When a neutral vacancy on the Al sublattice (site 1 of 2) in orthorhombic ordered In$_{0.25}$Al$_{0.75}$P$_{0.5}$As$_{0.5}$ in Amm2, No. 38 (32-atom cell, from the pure elements) is calculated with r2SCAN, the formation energy is 3.96 eV.
When a neutral vacancy on the K sublattice (site 2 of 3) in rhombohedral K$_5$F$_4$Cl in R-3m, No. 166 (40-atom cell, from the pure elements) is calculated with SevenNet-0 (machine-learned potential), the formation energy is 4.17 eV.
We ran PBEsol on a neutral Si vacancy (next to 1 Si and 3 Sn) in Sn5Ge3Si4 in P1 (24-atom cell, from the pure elements) (remark: doubtful) and found that its formation energy is 1.12 eV.
We ran HSE06 on a neutral vacancy on the Zr sublattice in trigonal ZrRhAs in P31m, No. 157 (27-atom cell, from the pure elements) (remark: doubtful: it includes the strain energy of another functional's geometry) and found that its formation energy is 3.12 eV.